Calculated properties

GeTe, nanosheet | PBEsol | ionization potential: 4.09 eV
BiInSe3, sheet, +0.8% biaxial strain in its plane | PBE+SOC (remark: doubtful) | ionization potential: 6.10 eV
GaIn3S4, nanosheet, in the In3GaSe4 lattice | HSE06@PBE (remark: doubtful) | ionization potential: 6.66 eV
CdCl2, nanosheet, isotropic in-plane strain of +1% | r2SCAN | ionization potential: 8.40 eV
In2TeSe, nanosheet, uniaxially strained in-plane by +2%, normal to a shortest lattice vector | PBEsol (remark: doubtful) | ionization potential: 5.32 eV
Mo2SeTe3, nanosheet | PBEsol (remark: doubtful) | ionization potential: 4.88 eV
AuBr, sheet | TPSS | ionization potential: 5.42 eV
WMoS4, sheet, -0.5% biaxial strain in its plane | HSE06 | ionization potential: 6.22 eV